Within r²SCAN, HfZrTiNi4As4 in Pm, No. 6 is found to have an electronic density of states at the Fermi level N(EF) of 0.23 per eV per atom. BaMg2In3 in Cmcm, No. 63 was studied in r²SCAN, where its electronic density of states at the Fermi level N(EF) equals 0.56 per eV per atom. Within r2SCAN+rVV10, uranium diantimonide in P4/nmm, No. 129 is found to have an electronic density of states at the Fermi level N(EF) of 0.57 per eV per atom. Within r²SCAN, SrPd4Pt in Cmmm is found to have an electronic density of states at the Fermi level N(EF) of 0.84 per eV per atom. Within r²SCAN, LaMoPO in P4/nmm is found to have an electronic density of states at the Fermi level N(EF) of 0.31 per eV per atom. NiPt2Cu2 in C2/m, No. 12 was studied in r²SCAN, where its electronic density of states at the Fermi level N(EF) equals 0.62 per eV per atom. Ni5Pt7 in Pm, No. 6 was studied in r²SCAN, where its electronic density of states at the Fermi level N(EF) equals 0.79 per eV per atom. Nb6RuZn in I4/mmm, No. 139 was studied in r²SCAN, where its electronic density of states at the Fermi level N(EF) equals 0.73 per eV per atom. Hf4ZnSnC2 in P-6m2 was studied in r²SCAN, where its electronic density of states at the Fermi level N(EF) equals 0.29 per eV per atom. LaCoCuGe2 in I-4m2, No. 119 was studied in r²SCAN, where its electronic density of states at the Fermi level N(EF) equals 0.33 per eV per atom. Within r²SCAN, V6WGe in Pm-3, No. 200 is found to have an electronic density of states at the Fermi level N(EF) of 0.70 per eV per atom. Within r²SCAN, BaPd5Ag7 in Imm2, No. 44 is found to have an electronic density of states at the Fermi level N(EF) of 0.30 per eV per atom. Y3Co2Sn3 in Cmcm, No. 63 was studied in r²SCAN, where its electronic density of states at the Fermi level N(EF) equals 0.50 per eV per atom. Within r²SCAN, Y5Mg4Ag in P4/mmm is found to have an electronic density of states at the Fermi level N(EF) of 0.87 per eV per atom. Within r²SCAN, MgRh14Ir in P4/mmm, No. 123 is found to have an electronic density of states at the Fermi level N(EF) of 1.06 per eV per atom. Sr2SnSbS5 in Cmc21, No. 36 was studied in r2SCAN+rVV10, where its electronic density of states at the Fermi level N(EF) equals 0.20 per eV per atom.